{"compound": "monoclinic zirconia", "space_group": "P2_1/c", "system": "interstitial beryllium, ground-state configuration along the migration path", "method": "r²SCAN", "remark": "energies and stresses disagree on it; not checked against measurements", "relaxation volume of the defect with charge +2, electron chemical potential at the VBM [Å3]": -0.7, "relaxation volume (charge state +2, electron reservoir at the CBM) [Å3]": -0.4}
{"compound": "aluminum nitride (AlN)", "system": "mercury substituting for aluminum, lowest-energy structure taken separately for each charge", "method": "HSE", "remark": "not checked against measurements", "relaxation volume of the defect with charge +1, electron chemical potential at the VBM [Å3]": 11.2, "relaxation volume (charge state +1, electron reservoir at the CBM) [Å3]": 18.2, "strain derivative of the defect formation energy, dE_f/dε, for biaxial tension in the (001) plane, q = +1, EF at the VBM [meV/%]": -133, "strain sensitivity of the defect formation energy under [100] uniaxial tensile stress, signed minimum over orientations (q = +1, Fermi level at VBM) [meV/%]": -95, "formation energy change per unit tensile strain under [100] uniaxial stress, highest value over orientations, q = +1, EF at the valence band maximum [meV/%]": -23}
{"compound": "iridium (Ir)", "system": "titanium–vacancy pair, ground-state configuration along the migration path", "method": "GGA-PBEsol", "remark": "a rival form or path lies close; this method missed its lab check", "relaxation volume ΔV_rel [Å3]": -4.7}
{"compound": "wurtzite GaN", "space_group": "P63mc", "system": "Tc on Ga's site, in its lowest form at each charge", "method": "HSE", "remark": "not checked against measurements", "relaxation volume of the defect with charge +2, electron chemical potential at the VBM [Å3]": 4.7, "relaxation volume (charge state +2, electron reservoir at the CBM) [Å3]": 16.9, "strain derivative of the defect formation energy, dE_f/dε, for biaxial tension in the (001) plane, q = +2, EF at the VBM [meV/%]": -156, "slope of defect formation energy vs. tensile strain, uniaxial stress along [100], charge +2, Fermi level at the valence band edge [meV/%]": -53}
{"compound": "HfO2", "space_group": "Pca21", "system": "N on O's site next to Si on Hf's site, in its lowest form at each charge", "method": "r²SCAN", "remark": "not checked against measurements", "relaxation volume of the defect with charge +3, electron chemical potential at the VBM [Å3]": -1.7, "relaxation volume (charge state +3, electron reservoir at the CBM) [Å3]": 3.6, "strain derivative of the defect formation energy, dE_f/dε, for biaxial tension in the (001) plane, q = +3, EF at the VBM [meV/%]": -44, "slope of defect formation energy vs. tensile strain, uniaxial stress along [100], charge +3, Fermi level at the valence band edge [meV/%]": -19}
{"compound": "4H-silicon carbide", "system": "interstitial iron, lowest-energy structure taken separately for each charge", "method": "HSE", "remark": "not checked against measurements", "defect relaxation volume for q = 0 [Å3]": 9.6, "slope of the defect formation energy versus biaxial strain in the (001) plane (tensile positive) for charge state 0 [meV/%]": -273, "strain coefficient of the formation energy for uniaxial stress along [100], tension positive, charge state q = 0 [meV/%]": -108}
{"compound": "silicon (Si)", "system": "defect pair of a substitutional nitrogen dopant and a substitutional germanium dopant, lowest-energy structure taken separately for each charge", "method": "r²SCAN", "relaxation volume of the defect with charge +1, electron chemical potential at the VBM [Å3]": -21.3, "relaxation volume (charge state +1, electron reservoir at the CBM) [Å3]": -24.1, "strain derivative of the defect formation energy, dE_f/dε, for biaxial tension in the (001) plane, q = +1, EF at the VBM [meV/%]": 163, "strain sensitivity of the defect formation energy under [110] uniaxial tensile stress, signed minimum over orientations (q = +1, Fermi level at VBM) [meV/%]": 66, "formation energy change per unit tensile strain under [110] uniaxial stress, highest value over orientations, q = +1, EF at the valence band maximum [meV/%]": 87}
{"compound": "rutile SnO2", "space_group": "P42/mnm", "system": "Al on Sn's site next to a vacancy of O, in its lowest form at each charge", "method": "HSEsol", "remark": "not checked against measurements", "relaxation volume of the defect with charge +2, electron chemical potential at the VBM [Å3]": -5.0, "relaxation volume (charge state +2, electron reservoir at the CBM) [Å3]": 12.1}
{"compound": "theta-alumina", "system": "defect pair of an oxygen-site vacancy and fluorine substituting for oxygen, lowest-energy structure taken separately for each charge", "method": "DD-r²SCAN", "remark": "not checked against measurements", "relaxation volume of the defect with charge +1, electron chemical potential at the VBM [Å3]": -0.7, "relaxation volume (charge state +1, electron reservoir at the CBM) [Å3]": 6.5, "strain derivative of the defect formation energy, dE_f/dε, for biaxial tension in the (001) plane, q = +1, EF at the VBM [meV/%]": 45, "slope of defect formation energy vs. tensile strain, uniaxial stress along [100], charge +1, Fermi level at the valence band edge [meV/%]": -18}
{"compound": "MgO", "space_group": "Fm-3m", "system": "Cl on O's site next to a vacancy of O, in the lowest form on its migration path", "method": "r²SCAN", "remark": "a rival form or path lies close; a doubtful electronic state; not checked against measurements", "relaxation volume of the defect with charge +1, electron chemical potential at the VBM [Å3]": 15.7, "relaxation volume (charge state +1, electron reservoir at the CBM) [Å3]": 25.5}
{"compound": "zinc oxide (ZnO)", "system": "defect pair of a zinc-site vacancy and nitrogen substituting for oxygen, lowest-energy structure taken separately for each charge", "method": "HSE", "remark": "not checked against measurements", "relaxation volume of the defect with charge +1, electron chemical potential at the VBM [Å3]": 14.3, "relaxation volume (charge state +1, electron reservoir at the CBM) [Å3]": 16.9, "strain derivative of the defect formation energy, dE_f/dε, for biaxial tension in the (001) plane, q = +1, EF at the VBM [meV/%]": -149, "strain sensitivity of the defect formation energy under [100] uniaxial tensile stress, signed minimum over orientations (q = +1, Fermi level at VBM) [meV/%]": -60, "formation energy change per unit tensile strain under [100] uniaxial stress, highest value over orientations, q = +1, EF at the valence band maximum [meV/%]": -28}
{"compound": "silver (Ag)", "space_group": "Fm-3m", "system": "lanthanum replacing silver at the intrinsic stacking fault on the (111) plane", "method": "r²SCAN (VASP)", "relaxation volume far from the fault [Å3]": 19.4}
{"compound": "β-gallium oxide", "system": "antimony substituting for gallium, lowest-energy structure taken separately for each charge", "method": "HSE", "remark": "not checked against measurements", "relaxation volume of the defect with charge +2, electron chemical potential at the VBM [Å3]": 5.5, "relaxation volume (charge state +2, electron reservoir at the CBM) [Å3]": 20.3, "strain derivative of the defect formation energy, dE_f/dε, for biaxial tension in the (001) plane, q = +2, EF at the VBM [meV/%]": -78, "slope of defect formation energy vs. tensile strain, uniaxial stress along [100], charge +2, Fermi level at the valence band edge [meV/%]": 2}
{"compound": "zinc-blende SiGe", "system": "vanadium substituting for silicon, ordered alloy, ground-state structure in each charge state", "method": "HSE", "remark": "not checked against measurements", "relaxation volume of the defect with charge -1, electron chemical potential at the VBM [Å3]": 7.3, "relaxation volume (charge state -1, electron reservoir at the CBM) [Å3]": 10.1, "strain derivative of the defect formation energy, dE_f/dε, for biaxial tension in the (001) plane, q = -1, EF at the VBM [meV/%]": -50, "slope of defect formation energy vs. tensile strain, uniaxial stress along [110], charge -1, Fermi level at the valence band edge [meV/%]": -24}
{"compound": "gallium arsenide (GaAs)", "system": "defect pair of oxygen substituting for arsenic and arsenic on the gallium site, lowest-energy structure taken separately for each charge", "method": "HSE", "relaxation volume of the defect with charge -1, electron chemical potential at the VBM [Å3]": -14.0, "relaxation volume (charge state -1, electron reservoir at the CBM) [Å3]": -32.9, "(dE_f/dε_∥)_min over orientations, (001) biaxial strain, tension positive, q = -1, EF = E_VBM [meV/%]": 13, "largest (most positive) strain derivative of the formation energy among defect orientations, (001) biaxial tension, charge state -1, Fermi level at the valence band maximum [meV/%]": 192, "strain sensitivity of the defect formation energy under [110] uniaxial tensile stress, signed minimum over orientations (q = -1, Fermi level at VBM) [meV/%]": -21, "formation energy change per unit tensile strain under [110] uniaxial stress, highest value over orientations, q = -1, EF at the valence band maximum [meV/%]": 145}
{"compound": "alpha-molybdenum disilicide", "system": "nitrogen substituting for silicon", "method": "RPBE", "remark": "not checked against measurements", "relaxation volume ΔV_rel [Å3]": -2.1, "formation energy sensitivity to equibiaxial tensile strain in the (001) plane, ∂E_form/∂ε [meV/%]": 216, "slope of defect formation energy vs. axial tensile strain, uniaxial stress in the [100] direction [meV/%]": 81}